Simulation summary

* reaction CO* → C* + O* on Al-terminated RuAl(100) precovered with 11.2 CO per nm², 1.07 nm² surface supercell: optB88-vdW//rev-vdW-DF2 (remark: not checked against measurements; an adsorbed state may be short-lived; the layer rearranges into a higher form than its reference, and a lower one may exist) reaction energy with each species adsorbed separately 0.69 eV
* galena (PbS) (Fm-3m), substitutional Sn impurity at the S site (SnS): r2SCAN+rVV10 with HSE06 band edges (remark: spin-orbit coupling matters here, and is left out; this method missed its lab check) transition level ε(0/+4) measured from the VBM 0.32 eV, transition level ε(0/+4) measured down from the CBM 0.48 eV
* adsorbate-free buckled-dimer Si(100)-p(2×2) surface, one impact of a neutral 25 eV Br atom, normal incidence, impact parameter 1.79 Å to a topmost Si and 0.84 Å to a second Si 1.4 Å below the top, T = 0 K, at maximum force on the projectile: PBEsol on r2SCAN geometries (remark: not checked against measurements; one trajectory, not a mean) potential energy relative to the slab at rest and the projectile at infinity 1.06 eV
* gas-phase dissociative ionization e⁻ + V(NtBu)Br3 → V(NtBu)Br2⁺ + Br + 2 e⁻: B2GP-PLYP-D3(BJ)//ωB97X-D3(BJ) (remark: not checked against measurements) thermodynamic energy threshold E_thr at 0 K 11.30 eV